We ran r²SCAN on ZnTa2N4 in Fd-3m and found that its net spin moment is 0.00 μ_B/atom. When monoclinic CuPrS2 in P2_1/c, #14 is calculated with r²SCAN (remark: 4f moments left out), the net spin moment is 0.00 μ_B/atom. We ran r²SCAN on orthorhombic ordered Ga0.5Al0.5As in Pmc2_1, #26 and found that its net spin moment is 0.00 μ_B/atom. When TlInO2(OH)2 in P21/c is calculated with HSE06+D3, the net spin moment is 0.00 μ_B/atom. When NaRh3O6 in Cmcm is calculated with r²SCAN (remark: the magnetic order is undecided), the net spin moment is 0.07 μ_B/atom. We ran r²SCAN+U on Ba4Mn4MoO3(PO4)(P2O7)3 in P1 (remark: the magnetic order is undecided) and found that its net spin moment is 0.20 μ_B/atom. We ran GGA-PBEsol on tetragonal Rh2MgY2 in P4/mbm, #127 and found that its net spin moment is 0.00 μ_B/atom. When tetragonal Be3LiNaO4 in I4_1/a, #88 is calculated with r²SCAN, the net spin moment is 0.00 μ_B/atom. We ran r²SCAN on Y3BiO6 in Ia-3 and found that its net spin moment is 0.00 μ_B/atom. We ran r²SCAN on Y5Ni9Ga3 in P3m1 and found that its net spin moment is 0.00 μ_B/atom. We ran r²SCAN on orthorhombic ZnIrMg in Imma, #74 (remark: the magnetic order is undecided) and found that its net spin moment is 0.00 μ_B/atom. When tetragonal RhLi4H5 in I4/m, #87 is calculated with r²SCAN+rVV10, the net spin moment is 0.00 μ_B/atom.